Ca3Mg3In2Ga [P-62m] by r²SCAN → cell volume per atom 26 Å3/atom